Computed values

1. amorphous Si3N4 film surface with NH2 and NH site densities of 4.3 and 4.3 nm⁻², respectively, reaction N-H* + SiH3(NSi2H6) → N-SiH3* + disilazane, in-plane cell area 1.16 nm²: ωB97M-V//r²SCAN+rVV10 (remark: not checked against measurements; its edge-sharing tetrahedra may be unusually reactive; one patch of a glass that a learned potential made; the slab has a lower form) final-state energy with products adsorbed, relative to reactants at infinite separation -0.82 eV, E(separated products) − E(separated reactants) -0.28 eV, desorption energy E_des of the gas-phase product 0.54 eV
2. amorphous-phase InGaZnO4, Ga atom (bonded to 5 O; 3.51 Å from the defect) at an O vacancy holding two H (charge 0; as two H on metals; the missing O was bonded to 3 In and 1 Zn; nearest metals In at 2.1 Å, In at 2.3 Å, Zn at 2.3 Å, In at 2.4 Å and Zn at 2.9 Å): HSE06 on r²SCAN geometries (remark: such values missed their lab check; a learned potential made the glass; includes a lasting rearrangement of the glass) NQCC C_Q for Ga-71 -20.0 MHz
3. Ge at the hcp Ru Σ7 (21-30)[0001] symmetric tilt GB, one solute per 0.61 nm² of boundary area: RPBE (remark: only its sign in r2SCAN was checked against measurements; the host has moments that may be an artifact) change in ideal work of separation per segregant atom, Rice-Wang thermodynamic model, segregant at its most favourable site on either fracture surface (negative if embrittling) -1.16 eV
4. gas-phase reaction ZnH(NEtMe) → Zn + HNEtMe: PBE0-D3(BJ) magnitude of the imaginary frequency at the transition state 1085 cm-1, internuclear distance of the partially broken Zn-H bond in the activated complex 1.629 angstrom, internuclear distance of the partially broken Zn-N bond in the activated complex 2.033 angstrom, TS N-H bond distance (bond being made) 1.810 angstrom